Calculated properties

| Compound | Symmetry | System | Functional | Remark | Result |
|---|---|---|---|---|---|
| Cu2ZrTeS2 | C2/m | - | r2SCAN-L | doubtful: it includes the strain energy of another functional's geometry | mixing energy relative to Cu2ZrTe3 and Cu2ZrS3 in the C2/m structure 25.08 meV/atom |
| RbMgRhCl6 | P312 | (11-20) surface, 12.5 Å film | HSE06 hybrid DFT | - | computed lowest direct bandgap 2.615 eV |